DFT (PBEsol) run on chalcopyrite CGSe (I4̄2d), (110) slab, t_film = 9.8 Å finished: surface energy = 0.43 J/m2
PET-OMAD-S (machine-learned potential) run on Ba₃ZrSn₂O₉ (P4/mmm), neutral lithium in an interstitial position, 30-atom simulation cell, with respect to the elemental phases finished: formation energy = 0.43 eV
PET-OMat-S (machine-learned potential) run on Zn5S4Se (R3m) finished: elastic constant C44 = 27.81 GPa, Poisson's ratio (Hill average) = 0.289
DFT (LDA) run on zinc blende indium monoantimonide (F4̄3m), (110) slab, t_film = 14.1 Å finished: electron affinity = 4.41 eV [observed: electron affinity = 4.59 eV (single crystal, (110) face, photoelectric threshold minus gap)]
DFT (LDA) run on VOCl (vanadium oxymonochloride) (Pmmn) (remark: doubtful: it includes the strain energy of another functional's geometry) finished: formation energy = -2.03 eV/atom [observed: formation enthalpy = -600 kJ/mol (298.15 K)]
DFT (PBEsol) run on Cs₄ZnCl₆ (Im3̄m), substitutional bromine on the chlorine site, 1 in every 18 substituted finished: lattice constant a = 9.631 Å, mean distance from the doped site to its nearest neighbour = 3.473 Å, change in volume per atom = 0.812 %
DFT (r2SCAN) run on ordered GaTe₀.₅Se₀.₅ (R3m), nanosheet, 1 monolayer (remark: doubtful: it includes the strain energy of another functional's geometry) finished: formation energy = -0.53 eV/atom
hybrid DFT (HSE06) run on Ba₂LaSbO₆ (R3̄) finished: computed widest gap near the Fermi level = 5.854 eV, computed gap between filled and empty levels = 5.854 eV
DFT (PBEsol) run on MgIn₂ (C2/m), (010) slab, t_film = 10.8 Å finished: density of states within about 0.2 eV of the Fermi level = 0.427 states/eV per atom
DFT (PBEsol) run on PtInGa (F4̄3m), substitutional nickel on the platinum site, 1 in every 8 substituted finished: substitution energy = 0.87 eV
DFT (LDA) run on antifluorite dicalcium germanide, neutral interstitial calcium, calculated in a cell of 48 atoms (remark: doubtful: the moment doesn't fit the electron count, so bands are partly filled on this k-mesh) finished: net spin moment of the cell = 0.946 μB, largest spin moment on one atom = 0.016 μB
DFT (LDA) run on Al3In (R-3m), under -1.5% of biaxial strain in the (111) plane finished: density of states within about 0.4 eV of the Fermi level = 0.431 states/eV per atom